Simulation summary

r²SCAN+rVV10 predicts that Cs2HgZrSe4 (Fddd) has an average Bader volume per Cs atom of 40.5 Å^3, an average Bader volume per Hg atom of 26.6 Å^3, an average Bader volume per Zr atom of 15.5 Å^3 and an average Bader volume per Se atom of 41.7 Å^3.
r²SCAN predicts that ZnPd (C2/m, No. 12) has a 450 nm reflectance of 50 %, a 550 nm reflectance of 58 %, a 633 nm reflectance of 63 % and a 650 nm reflectance of 64 %.
r²SCAN gives NiPt3B2 (Pm) a calculated SOC-corrected band gap of 0.00 eV.
r²SCAN+U gives KCe(SO4)2·H2O (P21/c) a B0 of 35 GPa.
r²SCAN+rVV10 predicts that C18H15N3O (P-1, No. 2) has a formation energy from the elements of -0.05 eV per atom.
HSE06 predicts that CH6BeBr3P (Pc, No. 7) has a calculated smallest direct band-gap energy Eg,dir of 5.91 eV and a calculated SOC-corrected band gap of 5.82 eV.
r²SCAN gives Li3Pu2TiS6 (C2/m) an average Bader volume per Li atom of 3.9 Å^3, an average Bader volume per Pu atom of 19.9 Å^3, an average Bader volume per Ti atom of 10.2 Å^3 and an average Bader volume per S atom of 29.6 Å^3.
r²SCAN predicts that Na3GdP2O8 (P-1, No. 2) has a valence band edge splitting ΔEv between spin channels of 0.04 eV and an energy separation between the spin-up and spin-down conduction band minima of 0.93 eV.
r²SCAN+rVV10 predicts that C14H12BClN2O2 (C2/m) has an electron effective mass of 27.00 mₑ.
r²SCAN gives NiZrSc3 (C2/m, No. 12) an average Bader volume per Sc atom of 14.6 Å^3, an average Bader volume per Zr atom of 32.4 Å^3 and an average Bader volume per Ni atom of 26.5 Å^3.
r²SCAN+rVV10 predicts that ScNaFr2At6 (Fm-3m, No. 225) has an average Bader volume per Fr atom of 47.9 Å^3, an average Bader volume per Na atom of 9.7 Å^3, an average Bader volume per Sc atom of 11.9 Å^3 and an average Bader volume per At atom of 56.8 Å^3.
r²SCAN predicts that Rh5Ge3 (Pbam, No. 55) has an unscreened intraband plasma energy of 2.55 eV, a minimum Drude plasma frequency over polarization directions of 2.07 eV, a lowest plasmon excitation energy of 20.93 eV, a localised surface plasmon Q factor (−ε1/ε2) for 633 nm light of 0.00, a solar absorptance αs (opaque) of 43 % and a T_vis of a 10 nm film of 20 %.